Calculated properties

According to HSEsol, tetragonal RbAuCl3 [I4/mmm] has a calculated direct band gap of 1.37 eV, a calculated E_gap with SO coupling of 1.30 eV, a density of 4.47 g cm⁻³ and a ΔE vs. competing phases of 16 meV per atom. At the DFT-r2SCAN level, Ca2TaN3 [Cmc21] (no spin) shows a calculated direct band gap of 3.40 eV. At the DFT-HSE06 level, rhombohedral Y3ScO6 [R3] shows a calculated direct band gap of 6.26 eV and a calculated E_gap with SO coupling of 6.20 eV. According to DFT-HSE06, cubic LiScRhBi [F-43m] has a calculated direct band gap of 0.64 eV.